ordered In0.75Al0.25As (#8), -1.5% biaxial strain in the (001) plane | DFT-PBEsol | strain energy Es 4.081 meV per atom | half-trace of the in-plane stress tensor (compression negative) -1.535 GPa
ZrMnSn2 (Pmm2), spins alternating (001) planes | DFT-PBEsol | DOS within ~0.4 eV of EF 0.838 states/eV per atom | largest single-site spin moment (m_max) 3.154 μ_B | total energy relative to the ferromagnetically initialized calculation 58.83 meV per Mn atom
wurtzite InSb (P63mc), +2.4% uniaxial strain along [1-100], other dimensions held | PET-OMat-S (machine-learned potential) | strain energy Es 4.241 meV per atom | longitudinal stress in uniaxial tension (+) or compression (−) 1.495 GPa
defect chalcopyrite cadmium gallium telluride (#82), -2% biaxial strain in the (100) plane | HSE06@PBE | calculated Eg^dir 1.839 eV
LiCo2 (P63/mmc), spins ferromagnetic | DFT (LDA) (remark: doubtful: it includes the strain energy of another functional's geometry) | formation enthalpy 0.20 eV/atom
Sr3Nb2O8 (#166) | DFT-PBEsol | calculated Eg^dir 4.282 eV
MgCd5S3Te3 (Pm), +3.6% biaxial strain in the (001) plane | PET-OMat-S (machine-learned potential) | strain energy Es 18.02 meV per atom | half-trace of the in-plane stress tensor (compression negative) 2.526 GPa
Cu (Im-3m), at 9 GPa | GFN1-xTB (tight binding) | enthalpy difference with respect to the hcp phase 25.44 meV per atom
MgGeTe3 (#6), +2.4% biaxial strain in the (001) plane | rev-vdW-DF2 | longest Te bond length in the first coordination shell 3.257 Å | (001) out-of-plane strain -1.956 %
WMoN (#160), on the lattice of TaMoN | DFT-PBE | DOS within ~0.2 eV of EF 0.604 states/eV per atom | mean Fermi speed 3.718 10⁵ m/s | intraband plasma frequency ωp (isotropic average) 4.322 eV | Drude plasma frequency for light polarized in the basal plane 4.622 eV | unscreened plasma frequency along c 3.649 eV | direction-averaged resistivity scaling figure of merit (ρ0λ) 11.06 10⁻¹⁶ Ω m²
SnGeSiO6 (#3) | DFT-PBE | calculated bandgap energy 2.98 eV
NaMgGa2Ge2 (#156) | PET-OMat-S (machine-learned potential) | elastic stiffness c44 28.14 GPa
CdGe2SnO5 (P3m1), on the lattice of ZnGe2SnO5 | rVV10 | DOS within ~0.2 eV of EF 0.108 states/eV per atom
NaLiTa2O6 (#155) | DFT-PBEsol | V/N 11.3 Å3/atom
titanium orthosilicate (#65), on the lattice of GeSiO4 | PBEsol+U | calculated bandgap energy 1.40 eV
Zr2TaC3 (P-3m1) | DFT (LDA) | formation enthalpy -0.90 eV/atom
SnCdSTe (#31) | SCAN (remark: doubtful: it includes the strain energy of another functional's geometry) | formation enthalpy -0.31 eV/atom
HfSiC2 (#156) | DFT-PBE | CBM effective mass 0.82 mₑ
TiSi4C5 (#119) | DFT-PBEsol | calculated Eg^dir 0.943 eV
Ge2CO6 (#5) | PBE+rVV10L | calculated bandgap energy 3.51 eV
Ti2NbAl9 (#12) | MACE-MPA-0 (machine-learned potential) | GH 95.35 GPa | VRH Young's modulus 232.1 GPa | Poisson's ratio νH in the Hill approximation 0.217 | polycrystalline longitudinal sound velocity 8.280 km/s | shear sound speed (polycrystalline) 4.978 km/s | θD from the mean sound velocity 657.2 K
Nb3MoSi8 (#10) | WC | calculated bandgap energy 0.00 eV
cinnabar mercuric telluride | LDA+SOC | bulk modulus B0 38 GPa; vs experimental value: HgTe (zincblende, F-43m): bulk modulus = 43 GPa
FePd9 (P-6m2) | EAM (force field) | GH 50.38 GPa | VRH Young's modulus 138.6 GPa | elastic stiffness c11 276.8 GPa | elastic stiffness c12 170.3 GPa | elastic stiffness c13 126.9 GPa | elastic stiffness c33 278.1 GPa
InGa5As6 (#25), +6.75% shear strain between [001] and [100] | DFT-PBEsol | strain energy Es 16.56 meV per atom | τ 3.325 GPa
GeSiC (Imm2), +1% biaxial strain in the (001) plane | GFN1-xTB (tight binding) | strain energy Es 1.853 meV per atom | half-trace of the in-plane stress tensor (compression negative) 2.002 GPa
Ta2NbMoCo8 (#156), +1.6% uniaxial strain along [0001] | DFT-PBEsol | DOS within ~0.4 eV of EF 1.529 states/eV per atom | spin polarization ratio near the Fermi energy -10.90 % | largest single-site spin moment (m_max) 0.992 μ_B
HfCrAlC (#186) | DFT-PBE | ρ 8.081 g cm⁻³ | avg. NN distance rNN 2.243 Å | unit-cell edge length a 3.069 Å | c lattice constant 13.58 Å | mean distance between the hafnium site and the 3 closest atoms 2.245 Å
SnGeO2, sheet, -1.2% uniaxial strain along a shortest lattice vector | DFT-r2SCAN | calculated bandgap energy 3.33 eV
Al3Ga3N4As2 (#156) | DFT-PBEsol | formation enthalpy -0.53 eV/atom
MnCoNi2 (#47), -2.4% biaxial strain in the (001) plane | SevenNet-0 (machine-learned potential) (remark: not the ground state) | strain energy Es 9.834 meV per atom | half-trace of the in-plane stress tensor (compression negative) -6.194 GPa
Ni6SiSe2 (#107) | r2SCAN+rVV10 | DOS within ~0.2 eV of EF 0.545 states/eV per atom